DFT (PBEsol) predicts that perovskite-type BaTiO3 in which zinc replaces 1 of the barium atoms in 8 formula units (stress-free, space group P4mm, pseudocubic axes a ≤ b ≤ c) (remark: not checked against measurements; includes local shifts around the defects) has an avg. Ti polar shift ∥ a of 0.000 angstrom, an average b-axis polar displacement of titanium atoms of 0.000 angstrom and an average polar displacement of Ti along c of 0.231 angstrom.
DFT-LDA predicts that anatase TiO2 with 4 Sb for Ti and 1 Ti vacancy in 16 formula units (lowest arrangement found, stress-free, space group P1, the ideal anatase cell's axes a ≤ b) (remark: not checked against measurements; includes local shifts around the defects) has an avg. Ti polar shift ∥ a of 0.009 angstrom, an average b-axis polar displacement of titanium atoms of 0.007 angstrom, an average polar displacement of Ti along c of 0.000 angstrom and an ionic contribution to the polarization based on formal charges of 1.5 μC cm⁻².
DFT-LDA predicts that perovskite BaTiO3 with 2 K on the Ba site and 2 Nb on the Ti site in 8 formula units (one quasi-random cell, stress-free, space group Cm, pseudocubic axes a ≤ b ≤ c) (remark: not checked against measurements; includes local shifts around the defects) has an avg. Ti polar shift ∥ a of 0.063 angstrom, an average b-axis polar displacement of titanium atoms of 0.063 angstrom and an average polar displacement of Ti along c of 0.123 angstrom.
DFT-LDA predicts that La/Na co-substituted Sr5Ti4O13 (Ruddlesden-Popper phase, 2 La and 2 Na replacing Sr in 2 f.u.) (lowest arrangement found, stress-free, space group P1, the ideal Ruddlesden-Popper cell's axes a ≤ b) (remark: not checked against measurements; includes local shifts around the defects) has an avg. Ti polar shift ∥ a of 0.002 angstrom, an average b-axis polar displacement of titanium atoms of 0.002 angstrom and an average polar displacement of Ti along c of 0.008 angstrom.